CaSc₂ZrO₆ (space group R-3) by GGA-PBEsol (remark: without LO-TO splitting) -> top zone-centre optical mode 690 cm-1
PbBeSnTe₃ (space group Imm2) by r2SCAN meta-GGA (remark: doubtful: it relaxed to a cell whose proportions differ from the given one's by over 8%) -> frequency of the lowest Γ-point optical mode (negative values denote imaginary frequencies) -313.2 cm-1
VRhIn (space group P4/nmm) by r2SCAN meta-GGA -> largest normal-mode wavenumber at the simulation cell's Brillouin-zone center 306.5 cm-1
VSeCl (space group C2/m), using the VSCl cell parameters by rVV10 -> mean density of states in a window of roughly ±0.2 eV centred on EF 0.564 states/eV per atom, spin polarisation in the vicinity of the Fermi level -18.59 %, highest spin magnetic moment among all atomic sites 0.318 μ_B
SiGeCl₄ (space group Pmn2₁) by rev-vdW-DF2 -> volume per atom 28.3 Å^3/atom
Cd₃ZnTe₄ (space group Amm2) by BEEF-vdW -> volume per atom 35.4 Å^3/atom
Mg₂CdHg₄S₇ (space group R3m), +1% biaxial strain parallel to (0001) by r2SCAN meta-GGA -> volume per atom 25.2 Å^3/atom
LiPbSeI (space group R3m) by GGA-PBEsol -> hole conductivity effective mass (directional harmonic mean) 0.680 m₀, Voigt–Reuss–Hill shear modulus 15.38 GPa, Young's modulus (Voigt–Reuss–Hill average) 39.47 GPa, second-order elastic constant C11 50.54 GPa, second-order elastic constant C12 20.79 GPa